Formula & Symmetry & System & Theory & Remark & Calculated lowest direct band-gap energy E$_{dir}$ [eV] \\
\hline
(100)-oriented KAu$_{3}$Sn$_{3}$ surface & Pmmn & 4.7 Å film & HSE06 hybrid DFT & doubtful: the gap is so narrow that the bands may be crossed or inverted & 0.219 \\
(001)-oriented KAs surface & P2$_{1}$2$_{1}$2$_{1}$ & 11.5 Å film & HSE06 hybrid DFT & - & 1.328 \\
(100)-oriented KAuO$_{2}$ surface & Cmcm & 10.8 Å film & WC & - & 1.081 \\
(010)-oriented In$_{2}$AlP$_{3}$ surface & Cm & 18.3 Å film & HSE12 & - & 2.431 \\